First-principles data

Compound; Space group; Functional; Electron effective mass m* [m₀]
WPO5; P212121; r²SCAN+U; 7.20